| Formula | Symmetry | System | Theory | Remark | Result |
|---|---|---|---|---|---|
| B8 AlAs | - | bismuth at the aluminum position, 1 out of 18 | GGA-PBEsol | doubtful | N(E) within ~0.4 eV of EF 0.239 states/eV per atom |
| Sc2Ru3Co | R-3m, #166 | neutral cobalt monovacancy, 24 atoms per supercell | r²SCAN | - | N(E) within ~0.4 eV of EF 0.852 states/eV per atom; spin polarisation near the Fermi level -17.52 %; total magnetization of the cell 2.215 Bohr magnetons; largest local magnetic moment (spin contribution) 1.448 Bohr magnetons |